Br5Pm2 (P2_1/m, monoclinic) | r2SCAN+rVV10 shifted to the HSE06 gap (remark: 4f levels left out) | theoretical optical absorption onset relative to Eg: 0.18 eV | absorption threshold for vertical transitions at α = 10 μm⁻¹: 1.89 eV | coefficient of direct absorption for 589 nm light: 14 per μm | ideal solar cell efficiency for a 0.5 μm thick absorber with direct absorption only: 23.7 %
PdPt3S6Tl2 (P-3m1, trigonal) | r2SCAN shifted to the HSE06 gap | theoretical optical absorption onset relative to Eg: 0.02 eV | absorption threshold for vertical transitions at α = 10 μm⁻¹: 1.09 eV | coefficient of direct absorption for 589 nm light: 29 per μm | ideal solar cell efficiency for a 0.5 μm thick absorber with direct absorption only: 25.5 %
AuCuGa2S4 (I-4, tetragonal) | r2SCAN shifted to the HSE06 gap | theoretical optical absorption onset relative to Eg: 0.12 eV | absorption threshold for vertical transitions at α = 10 μm⁻¹: 2.97 eV | coefficient of direct absorption for 589 nm light: 4.3 per μm | ideal solar cell efficiency for a 0.5 μm thick absorber with direct absorption only: 26.8 %
Br3Cs2O2Rb5 (I4/mmm, tetragonal) | r2SCAN+rVV10 shifted to the HSE06 gap | theoretical optical absorption onset relative to Eg: 0.22 eV | absorption threshold for vertical transitions at α = 10 μm⁻¹: 5.39 eV | coefficient of direct absorption for 589 nm light: 0.61 per μm | ideal solar cell efficiency for a 0.5 μm thick absorber with direct absorption only: 15.1 %
HNRa2 (P-3m1, trigonal) | r2SCAN+rVV10 shifted to the HSE06 gap | theoretical optical absorption onset relative to Eg: 0.69 eV | absorption threshold for vertical transitions at α = 10 μm⁻¹: 2.69 eV | coefficient of direct absorption for 589 nm light: 0.00 per μm | ideal solar cell efficiency for a 0.5 μm thick absorber with direct absorption only: 8.9 %
Cl8Li2NaPu (P-1, triclinic) | r2SCAN+rVV10 shifted to the HSE06 gap | theoretical optical absorption onset relative to Eg: 0.22 eV | absorption threshold for vertical transitions at α = 10 μm⁻¹: 1.67 eV | coefficient of direct absorption for 589 nm light: 11 per μm | ideal solar cell efficiency for a 0.5 μm thick absorber with direct absorption only: 27.1 %
Li2MnHfS4 (P2/m) | r2SCAN shifted to the HSE06 gap | theoretical optical absorption onset relative to Eg: 0.97 eV | absorption threshold for vertical transitions at α = 10 μm⁻¹: 2.73 eV | coefficient of direct absorption for 589 nm light: 0.18 per μm | ideal solar cell efficiency for a 0.5 μm thick absorber with direct absorption only: 11.0 %
ordered CaTe0.8S0.2 (Immm, orthorhombic) | r2SCAN+rVV10 shifted to the HSE06 gap | theoretical optical absorption onset relative to Eg: 1.04 eV | absorption threshold for vertical transitions at α = 10 μm⁻¹: 3.48 eV | coefficient of direct absorption for 589 nm light: 0.00 per μm | ideal solar cell efficiency for a 0.5 μm thick absorber with direct absorption only: 2.0 %
C10H14F6N2O4V2 (P-1, triclinic) | r2SCAN+rVV10 shifted to the HSE06 gap | theoretical optical absorption onset relative to Eg: 0.02 eV | absorption threshold for vertical transitions at α = 10 μm⁻¹: 5.38 eV | coefficient of direct absorption for 589 nm light: 0.00 per μm | ideal solar cell efficiency for a 0.5 μm thick absorber with direct absorption only: 5.9 %
Ag2GdInO4 (P-3m1, trigonal) | r2SCAN shifted to the HSE06 gap | theoretical optical absorption onset relative to Eg: 1.25 eV | absorption threshold for vertical transitions at α = 10 μm⁻¹: 4.56 eV | coefficient of direct absorption for 589 nm light: 0.0084 per μm | ideal solar cell efficiency for a 0.5 μm thick absorber with direct absorption only: 2.5 %
C6H5IN2O2 (P-1, triclinic) | r2SCAN+rVV10 shifted to the HSE06 gap | theoretical optical absorption onset relative to Eg: 0.06 eV | absorption threshold for vertical transitions at α = 10 μm⁻¹: 2.44 eV | coefficient of direct absorption for 589 nm light: 0.00 per μm | ideal solar cell efficiency for a 0.5 μm thick absorber with direct absorption only: 13.5 %
CsF6OsRb (P312, trigonal) | r2SCAN shifted to the HSE06 gap | theoretical optical absorption onset relative to Eg: 4.45 eV | absorption threshold for vertical transitions at α = 10 μm⁻¹: 7.06 eV | coefficient of direct absorption for 589 nm light: 0.00 per μm | ideal solar cell efficiency for a 0.5 μm thick absorber with direct absorption only: 0.9 %
K3NaOs2O8 (P-3m1) | r2SCAN shifted to the HSE06 gap | theoretical optical absorption onset relative to Eg: 0.05 eV | absorption threshold for vertical transitions at α = 10 μm⁻¹: 2.70 eV | coefficient of direct absorption for 589 nm light: 0.00 per μm | ideal solar cell efficiency for a 0.5 μm thick absorber with direct absorption only: 11.1 %
MnO6PuRh (C2/c, monoclinic) | r2SCAN+U shifted to the HSE06 gap | theoretical optical absorption onset relative to Eg: 0.06 eV | absorption threshold for vertical transitions at α = 10 μm⁻¹: 1.55 eV | coefficient of direct absorption for 589 nm light: 27 per μm | ideal solar cell efficiency for a 0.5 μm thick absorber with direct absorption only: 31.4 %
Tb2CBrCl (P3m1) | r2SCAN+rVV10 shifted to the HSE06 gap (remark: 4f levels left out) | theoretical optical absorption onset relative to Eg: 0.03 eV | absorption threshold for vertical transitions at α = 10 μm⁻¹: 1.52 eV | coefficient of direct absorption for 589 nm light: 18 per μm | ideal solar cell efficiency for a 0.5 μm thick absorber with direct absorption only: 31.4 %
AlBi3S6 (Cmc2_1, orthorhombic) | r2SCAN shifted to the HSE06 gap+SOC | theoretical optical absorption onset relative to Eg: 0.08 eV | absorption threshold for vertical transitions at α = 10 μm⁻¹: 2.03 eV | coefficient of direct absorption for 589 nm light: 13 per μm | ideal solar cell efficiency for a 0.5 μm thick absorber with direct absorption only: 26.9 %
BaNiO6Re (C2, monoclinic) | r2SCAN+U shifted to the HSE06 gap | theoretical optical absorption onset relative to Eg: 0.20 eV | absorption threshold for vertical transitions at α = 10 μm⁻¹: 3.39 eV | coefficient of direct absorption for 589 nm light: 0.00 per μm | ideal solar cell efficiency for a 0.5 μm thick absorber with direct absorption only: 5.7 %
Br6F2Os (P2_1/c, monoclinic) | r2SCAN+rVV10 shifted to the HSE06 gap | theoretical optical absorption onset relative to Eg: 0.19 eV | absorption threshold for vertical transitions at α = 10 μm⁻¹: 2.02 eV | ideal solar cell efficiency for a 0.5 μm thick absorber with direct absorption only: 22.5 %
SrLaCuSeS2 (Cmcm) | r2SCAN+rVV10 shifted to the HSE06 gap | theoretical optical absorption onset relative to Eg: 0.50 eV | absorption threshold for vertical transitions at α = 10 μm⁻¹: 3.75 eV | coefficient of direct absorption for 589 nm light: 0.00 per μm | ideal solar cell efficiency for a 0.5 μm thick absorber with direct absorption only: 6.8 %
Cr3MnNa3S8 (R-3m, rhombohedral) | r2SCAN shifted to the HSE06 gap | theoretical optical absorption onset relative to Eg: 0.62 eV | absorption threshold for vertical transitions at α = 10 μm⁻¹: 2.15 eV | coefficient of direct absorption for 589 nm light: 8.7 per μm | ideal solar cell efficiency for a 0.5 μm thick absorber with direct absorption only: 15.1 %
Ca2AsAt (R-3m) | r2SCAN+rVV10 shifted to the HSE06 gap | theoretical optical absorption onset relative to Eg: 0.11 eV | absorption threshold for vertical transitions at α = 10 μm⁻¹: 2.68 eV | coefficient of direct absorption for 589 nm light: 0.00 per μm | ideal solar cell efficiency for a 0.5 μm thick absorber with direct absorption only: 13.8 %
K2NpO5Tl (Immm, orthorhombic) | r2SCAN shifted to the HSE06 gap+SOC | theoretical optical absorption onset relative to Eg: 0.33 eV | absorption threshold for vertical transitions at α = 10 μm⁻¹: 3.96 eV | coefficient of direct absorption for 589 nm light: 0.00 per μm | ideal solar cell efficiency for a 0.5 μm thick absorber with direct absorption only: 8.0 %
wolframite-type MnMoO4 (P2/c, monoclinic) | r2SCAN+U shifted to the HSE06 gap | theoretical optical absorption onset relative to Eg: 0.16 eV | absorption threshold for vertical transitions at α = 10 μm⁻¹: 2.84 eV | coefficient of direct absorption for 589 nm light: 0.00 per μm | ideal solar cell efficiency for a 0.5 μm thick absorber with direct absorption only: 8.4 %
BiSe3Si (R-3, rhombohedral) | r2SCAN shifted to the HSE06 gap+SOC | theoretical optical absorption onset relative to Eg: 0.25 eV | absorption threshold for vertical transitions at α = 10 μm⁻¹: 1.84 eV | coefficient of direct absorption for 589 nm light: 19 per μm | ideal solar cell efficiency for a 0.5 μm thick absorber with direct absorption only: 21.1 %